First-principles data

compound  system  theory  remark  reaction energy referenced to isolated reactants, with the products fully separated [eV]
trivalent Si center back-bonded to two Si atoms and one O atom near the Si(001)/HfO$_{2}$ interface  0.6 Å into the Si from interface 2, the lower (001) face of Si against HfO2, total charge 0, reaction: Si• + HCl → Si-Cl + H  HSE06  one path at one site in one model; not checked against measurements  0.50